Calculated properties

Task: estimate the DFT-r2SCAN result for CrGa₂Hf (Pnma).
Answer: states at Fermi level with spin-orbit coupling 0.45 per eV per atom

Q: What does DFT-r2SCAN give for ZrTaNb$_{2}$ (Fm$\bar{3}$m)?
A: The states at Fermi level with spin-orbit coupling is 1.68 per eV per atom and the cohesive energy with spin-orbit coupling is 6.36 eV/atom.

Q: What does DFT-r2SCAN give for Ti$_{2}$Ta$_{3}$W (P$\bar{1}$)?
A: The states at Fermi level with spin-orbit coupling is 1.17 per eV per atom and the cohesive energy with spin-orbit coupling is 6.58 eV/atom.

Q: What does DFT-r2SCAN give for FePt$_{6}$Cu$_{5}$ (Immm)?
A: The states at Fermi level with spin-orbit coupling is 0.48 per eV per atom and the cohesive energy with spin-orbit coupling is 4.79 eV/atom.

Q: What does DFT-r2SCAN give for Ca$_{2}$Rh$_{3}$Bi$_{4}$ (Fmmm)?
A: The states at Fermi level with spin-orbit coupling is 0.43 per eV per atom.

Q: What does DFT-r2SCAN give for La$_{2}$Pd$_{3}$PtAl$_{2}$ (P3m1)?
A: The states at Fermi level with spin-orbit coupling is 0.49 per eV per atom.

Task: estimate the DFT-r2SCAN result for Ca2Rh5SnB2 (P4/mbm).
Answer: states at Fermi level with spin-orbit coupling 0.24 per eV per atom

Q: What does DFT-r2SCAN give for Mn$_{2}$Co$_{2}$Ir$_{2}$GaSi (P$\bar{4}$m2)?
A: The states at Fermi level with spin-orbit coupling is 0.32 per eV per atom.